{"formula": "bilayer of WSiGeN4 (N-Si-N-W-N-Ge-N from the bottom) on WSiGeN4 (N-Ge-N-W-N-Si-N from the bottom) in AbBcBbA CbBaBbC stacking", "case": "stacking sequence read from the bottom up, capital letters denote anions", "xc": "rev-vdW-DF2", "remark": "not checked against measurements", "valence band maximum relative to the vacuum above [eV]": -5.691, "conduction band minimum relative to the vacuum above [eV]": -4.045}
{"formula": "bilayer of GaSe-type GaInTe2 (Te-In-Ga-Te from the bottom) on GaSe-type GaInTe2 (Te-Ga-In-Te from the bottom) in AbbA BccB stacking", "case": "stacking sequence read from the bottom up, capital letters denote anions", "xc": "r2SCAN+rVV10", "remark": "not checked against measurements", "valence band maximum relative to the vacuum above (at 0.15 of the way from Γ to K) [eV]": -5.205, "share of the valence band maximum on layer 1 from the bottom [%]": 48, "share of the valence band maximum on layer 2 from the bottom [%]": 52, "conduction band minimum relative to the vacuum above (at M) [eV]": -3.936, "share of the conduction band minimum on layer 1 from the bottom [%]": 63, "share of the conduction band minimum on layer 2 from the bottom [%]": 37}
{"formula": "a bilayer of H-WSTe (S-W-Te from the bottom) in AbA BcB stacking", "case": "sites lettered from the bottom, anions in capitals", "xc": "HSE06 on r2SCAN+rVV10 geometries", "remark": "not checked against measurements", "valence band maximum relative to the vacuum above (at Γ) [eV]": -3.272, "share of the valence band maximum on layer 1 from the bottom [%]": 97, "share of the valence band maximum on layer 2 from the bottom [%]": 3, "conduction band minimum relative to the vacuum above (at K) [eV]": -2.912, "share of the conduction band minimum on layer 1 from the bottom [%]": 0.00, "share of the conduction band minimum on layer 2 from the bottom [%]": 100}
{"formula": "antiparallel bilayer of H-WTe2 in AbA CbC stacking", "case": "stacking sequence read from the bottom up, capital letters denote anions", "xc": "LDA", "remark": "not checked against measurements", "valence band maximum relative to the vacuum above [eV]": -4.971, "conduction band minimum relative to the vacuum above [eV]": -3.828}
{"formula": "bilayer of GaSe-type Ga2SSe (Se-Ga-Ga-S from the bottom) on ZrS2 in AbC BccB stacking", "case": "stacking sequence read from the bottom up, capital letters denote anions, lattice-matched by strain", "xc": "rev-vdW-DF2", "remark": "not checked against measurements", "valence band maximum relative to the vacuum above [eV]": -6.267, "conduction band minimum relative to the vacuum above [eV]": -5.656}
{"formula": "bilayer of α-In2Se3-type Ga2Te3 (fourfold side down) on α-In2Se3-type Ga2Te3 (fourfold side up) in AcBbA CbBaC stacking", "case": "stacking sequence read from the bottom up, capital letters denote anions", "xc": "rev-vdW-DF2 with spin-orbit coupling", "remark": "not checked against measurements; rough, as the gap is nearly or fully closed; a layer's own planes slip at some shifts, so it may keep its form only by symmetry", "valence band maximum relative to the vacuum above (at Γ) [eV]": -5.153, "share of the valence band maximum on layer 1 from the bottom [%]": 50, "share of the valence band maximum on layer 2 from the bottom [%]": 50, "conduction band minimum relative to the vacuum above (at M) [eV]": -5.151, "share of the conduction band minimum on layer 1 from the bottom [%]": 50, "share of the conduction band minimum on layer 2 from the bottom [%]": 50}
{"formula": "single NbOI2-type layer of TaOFCl placed with F at the top and Cl at the bottom", "case": "after relaxation of an initially polar structure", "xc": "HSE06 on r2SCAN+rVV10 geometries", "remark": "not checked against measurements; it has no polar well", "valence band maximum relative to the vacuum above (at S) [eV]": -6.882, "conduction band minimum relative to the vacuum above (at Y) [eV]": -5.262}
{"formula": "bilayer of GaSe-type GaInS2 (S-In-Ga-S from the bottom) on HfSe2 in AbC BccB stacking", "case": "stacking sequence read from the bottom up, capital letters denote anions, lattice-matched by strain", "xc": "rev-vdW-DF2", "remark": "not checked against measurements", "valence band maximum relative to the vacuum above [eV]": -5.390, "conduction band minimum relative to the vacuum above [eV]": -4.904}
{"formula": "an α-In2Se3-type monolayer of Ga2SSe2 (Se-Ga-S-Ga-Se from the bottom)", "case": "relaxed from a polar start, fourfold metal below and sixfold above", "xc": "PBEsol with spin-orbit coupling", "remark": "not checked against measurements", "valence band maximum relative to the vacuum above (at Γ) [eV]": -6.086, "conduction band minimum relative to the vacuum above (at 0.96 of the way from Γ to M) [eV]": -4.837}
{"formula": "ZrSSe/ZrS2 van der Waals bilayer in AbC BcA stacking, upper ZrSSe layer with S facing ZrS2, Se facing vacuum and Zr in between", "case": "stacking sequence read from the bottom up, capital letters denote anions, lattice-matched by strain", "xc": "optB86b-vdW", "remark": "not checked against measurements", "valence band maximum relative to the vacuum above [eV]": -5.898, "conduction band minimum relative to the vacuum above [eV]": -5.539}
{"formula": "antiparallel bilayer of CdI2-type ZnBr2 on ZrS2 with AbC AcB stacking", "case": "stacking sequence read from the bottom up, capital letters denote anions, lattice-matched by strain", "xc": "rev-vdW-DF2 with spin-orbit coupling", "remark": "not checked against measurements", "valence band maximum relative to the vacuum above (at Γ) [eV]": -6.499, "share of the valence band maximum on layer 1 from the bottom [%]": 99, "share of the valence band maximum on layer 2 from the bottom [%]": 1, "conduction band minimum relative to the vacuum above (at M) [eV]": -5.331, "share of the conduction band minimum on layer 1 from the bottom [%]": 99, "share of the conduction band minimum on layer 2 from the bottom [%]": 1}
{"formula": "an α-In2Se3-type monolayer of AlInS2Se (S-Al-Se-In-S from the bottom)", "case": "relaxed from a polar start, fourfold metal below and sixfold above", "xc": "PBEsol", "remark": "not checked against measurements; another form is lower than the polar one", "valence band maximum relative to the vacuum above [eV]": -6.429, "conduction band minimum relative to the vacuum above [eV]": -5.374}
{"formula": "Ga2SeTe (GaSe structure) bilayer, AbbA BccB, layers ordered Te-Ga-Ga-Se then Se-Ga-Ga-Te going up", "case": "stacking sequence read from the bottom up, capital letters denote anions", "xc": "rev-vdW-DF2 with spin-orbit coupling", "remark": "not checked against measurements", "valence band maximum relative to the vacuum above (at Γ) [eV]": -4.981, "share of the valence band maximum on layer 1 from the bottom [%]": 0.00, "share of the valence band maximum on layer 2 from the bottom [%]": 100, "conduction band minimum relative to the vacuum above (at Γ) [eV]": -4.199, "share of the conduction band minimum on layer 1 from the bottom [%]": 47, "share of the conduction band minimum on layer 2 from the bottom [%]": 53}
{"formula": "bilayer of ZrSSe (S-Zr-Se from the bottom) in AbC AcB stacking", "case": "stacking sequence read from the bottom up, capital letters denote anions", "xc": "rev-vdW-DF2", "remark": "not checked against measurements", "valence band maximum relative to the vacuum above [eV]": -5.978, "conduction band minimum relative to the vacuum above [eV]": -5.393}
{"formula": "3R-like MoSi2N4 homobilayer with the stacking sequence AbBcBbA BcCaCcB", "case": "out-of-plane pressure of 8 GPa, stacking labeled bottom to top, anions in uppercase", "xc": "r2SCAN+rVV10", "remark": "not checked against measurements", "valence band maximum relative to the vacuum above (at Γ) [eV]": -4.933, "share of the valence band maximum on layer 1 from the bottom [%]": 96, "share of the valence band maximum on layer 2 from the bottom [%]": 4, "conduction band minimum relative to the vacuum above (at K) [eV]": -3.489, "share of the conduction band minimum on layer 1 from the bottom [%]": 0.00, "share of the conduction band minimum on layer 2 from the bottom [%]": 100}
{"formula": "a bilayer of H-MoSeTe (Se-Mo-Te from the bottom) on H-MoSeTe (Te-Mo-Se from the bottom) in AbA BcB stacking", "case": "sites lettered from the bottom, anions in capitals", "xc": "rev-vdW-DF2 with spin-orbit coupling", "remark": "not checked against measurements", "valence band maximum relative to the vacuum above (at Γ) [eV]": -4.381, "share of the valence band maximum on layer 1 from the bottom [%]": 47, "share of the valence band maximum on layer 2 from the bottom [%]": 53, "conduction band minimum relative to the vacuum above (at 0.58 of the way from Γ to K) [eV]": -3.786, "share of the conduction band minimum on layer 1 from the bottom [%]": 65, "share of the conduction band minimum on layer 2 from the bottom [%]": 35}
{"formula": "an SnS-type monolayer of SnSiSeTe (Si and Te above, Sn and Se below)", "case": "relaxed from a polar start", "xc": "r2SCAN+rVV10", "remark": "not checked against measurements; another form is lower than the polar one", "valence band maximum relative to the vacuum above (at 0.80 of the way from Γ to X) [eV]": -4.393, "conduction band minimum relative to the vacuum above (at 0.11 of the way from Y to S) [eV]": -3.810}
{"formula": "Janus monolayer Sn2SSe of SnS type with Sn–S in the top sublayer and Sn–Se in the bottom sublayer", "case": "after relaxation of an initially polar structure", "xc": "HSE06 on r2SCAN+rVV10 geometries", "remark": "not checked against measurements", "valence band maximum relative to the vacuum above (at 0.78 of the way from Γ to X) [eV]": -4.870, "conduction band minimum relative to the vacuum above (at 0.85 of the way from Γ to Y) [eV]": -3.055}
{"formula": "single-layer HfSe2 stacked on polar single-layer Al2Se3 with the α-In2Se3 structure", "case": "1×1 HfSe2 overlayer on the sixfold side of a 1×1 polar layer strained to match it, polarization directed away from the overlayer", "xc": "optB86b-vdW", "remark": "not checked against measurements", "valence band maximum relative to the vacuum above [eV]": -5.633, "conduction band minimum relative to the vacuum above [eV]": -5.175}
{"formula": "HfS2 monolayer on a polar CuGaP2Se6 monolayer", "case": "√3×√3-on-1×1 heterostructure, rotation angle θ = 30°, misfit strain in the polar layer, which is polarized toward the HfS2 on its Cu-containing side", "xc": "rev-vdW-DF2", "remark": "not checked against measurements", "valence band maximum relative to the vacuum above [eV]": -5.582, "conduction band minimum relative to the vacuum above [eV]": -5.345}
{"formula": "an α-In2Se3-type monolayer of GaInS2Se (S-Ga-Se-In-S from the bottom)", "case": "the polar form is the one with its fourfold metal below, in the reversed form with its fourfold metal above, on the polar form's lattice", "xc": "r2SCAN+rVV10", "remark": "not checked against measurements", "valence band maximum relative to the vacuum above (at 0.25 of the way from Γ to M) [eV]": -5.570, "conduction band minimum relative to the vacuum above (at Γ) [eV]": -4.171}
{"formula": "a 6-layer stack of BN in Ab Ca Ab Bc Ca Ab stacking", "case": "sites lettered from the bottom, anions in capitals", "xc": "HSE06 on r2SCAN+rVV10 geometries", "remark": "not checked against measurements", "valence band maximum relative to the vacuum above (at 0.95 of the way from Γ to K) [eV]": -6.201, "share of the valence band maximum on layer 1 from the bottom [%]": 16, "share of the valence band maximum on layer 2 from the bottom [%]": 76, "share of the valence band maximum on layer 3 from the bottom [%]": 8, "share of the valence band maximum on layer 4 from the bottom [%]": 0.00, "share of the valence band maximum on layer 5 from the bottom [%]": 0.00}
{"formula": "parallel bilayer of H-WTe2 on SnS2 in AbC AbA stacking", "case": "stacking sequence read from the bottom up, capital letters denote anions, lattice-matched by strain", "xc": "HSE06 on r2SCAN+rVV10 geometries", "remark": "not checked against measurements", "valence band maximum relative to the vacuum above (at K) [eV]": -5.055, "share of the valence band maximum on layer 1 from the bottom [%]": 0.00, "share of the valence band maximum on layer 2 from the bottom [%]": 100, "conduction band minimum relative to the vacuum above (at M) [eV]": -4.768, "share of the conduction band minimum on layer 1 from the bottom [%]": 95, "share of the conduction band minimum on layer 2 from the bottom [%]": 5}
{"formula": "antiparallel bilayer of boron phosphide in Ab Ba stacking", "case": "stacking sequence read from the bottom up, capital letters denote anions", "xc": "HSE06 on r2SCAN+rVV10 geometries", "remark": "not checked against measurements", "valence band maximum relative to the vacuum above (at 0.88 of the way from M to K) [eV]": -5.434, "share of the valence band maximum on layer 1 from the bottom [%]": 50, "share of the valence band maximum on layer 2 from the bottom [%]": 50, "conduction band minimum relative to the vacuum above (at 0.88 of the way from M to K) [eV]": -4.116, "share of the conduction band minimum on layer 1 from the bottom [%]": 50, "share of the conduction band minimum on layer 2 from the bottom [%]": 50}
{"formula": "Al2Se2Te monolayer, α-In2Se3 structure, selenium-aluminum-tellurium-aluminum-selenium from the bottom", "case": "polar starting point (bottom metal in tetrahedra, top metal in octahedra), relaxed", "xc": "r2SCAN", "remark": "not checked against measurements; another form is lower than the polar one", "valence band maximum relative to the vacuum above [eV]": -5.760, "conduction band minimum relative to the vacuum above [eV]": -4.926}
{"formula": "4-layer stack of WSi2N4 in AbBcBbA CaAbAaC AbBcBbA BcCaCcB stacking", "case": "stacking sequence read from the bottom up, capital letters denote anions", "xc": "rev-vdW-DF2", "remark": "not checked against measurements", "valence band maximum relative to the vacuum above [eV]": -5.044, "conduction band minimum relative to the vacuum above [eV]": -3.276}
{"formula": "single-layer ZrSe2 stacked on polar single-layer Al2Se3 with the α-In2Se3 structure", "case": "cells: 1×1 on 1×1, polar layer: strained to match, dipole toward ZrSe2, fourfold side at the interface", "xc": "optB86b-vdW", "remark": "not checked against measurements; rough, as the gap is nearly or fully closed", "valence band maximum relative to the vacuum above [eV]": -5.321, "conduction band minimum relative to the vacuum above [eV]": -5.324}
{"formula": "a parallel bilayer of MgCl2 on PtS2 in AbC AbC stacking", "case": "sites lettered from the bottom, anions in capitals, strained to a common lattice", "xc": "r2SCAN+rVV10", "remark": "not checked against measurements", "valence band maximum relative to the vacuum above (at 0.25 of the way from Γ to K) [eV]": -6.463, "share of the valence band maximum on layer 1 from the bottom [%]": 98, "share of the valence band maximum on layer 2 from the bottom [%]": 2, "conduction band minimum relative to the vacuum above (at 0.46 of the way from Γ to M) [eV]": -4.473, "share of the conduction band minimum on layer 1 from the bottom [%]": 99, "share of the conduction band minimum on layer 2 from the bottom [%]": 1}
{"formula": "a CuInP2S6-type monolayer of CuSbP2Se6", "case": "relaxed from a polar start, dipole pointing up", "xc": "r2SCAN+rVV10", "remark": "not checked against measurements; another form is lower than the polar one", "valence band maximum relative to the vacuum above (at 0.57 of the way from Γ to M) [eV]": -5.444, "conduction band minimum relative to the vacuum above (at Γ) [eV]": -3.949}
{"formula": "Ga2SeTe2 quintuple layer of α-In2Se3 type (Te-Ga-Te-Ga-Se from the top)", "case": "reversed form, fourfold metal above, in the cell of the polar form with fourfold metal below", "xc": "r2SCAN", "remark": "not checked against measurements; the polar form is unstable", "valence band maximum relative to the vacuum above [eV]": -4.381, "conduction band minimum relative to the vacuum above [eV]": -3.797}
{"formula": "a bilayer of α-In2Se3-type In2S3 (fourfold side up) on α-In2Se3-type In2S3 (fourfold side down) in AbBcA BaCcB stacking", "case": "at -4% biaxial strain, sites lettered from the bottom, anions in capitals", "xc": "HSE06 on r2SCAN+rVV10 geometries", "remark": "not checked against measurements; a layer's own planes slip at some shifts, so it may keep its form only by symmetry", "valence band maximum relative to the vacuum above (at Γ) [eV]": -5.678, "share of the valence band maximum on layer 1 from the bottom [%]": 50, "share of the valence band maximum on layer 2 from the bottom [%]": 50, "conduction band minimum relative to the vacuum above (at Γ) [eV]": -3.731, "share of the conduction band minimum on layer 1 from the bottom [%]": 50, "share of the conduction band minimum on layer 2 from the bottom [%]": 50}
{"formula": "bilayer of MoSiGeN4 (N-Si-N-Mo-N-Ge-N from the bottom) on WSi2N4 in AbBcBbA CbBaBbC stacking", "case": "stacking sequence read from the bottom up, capital letters denote anions, lattice-matched by strain", "xc": "HSE06 on r2SCAN+rVV10 geometries", "remark": "not checked against measurements", "valence band maximum relative to the vacuum above (at Γ) [eV]": -6.049, "share of the valence band maximum on layer 1 from the bottom [%]": 98, "share of the valence band maximum on layer 2 from the bottom [%]": 2, "conduction band minimum relative to the vacuum above (at K) [eV]": -4.217, "share of the conduction band minimum on layer 1 from the bottom [%]": 0.00, "share of the conduction band minimum on layer 2 from the bottom [%]": 100}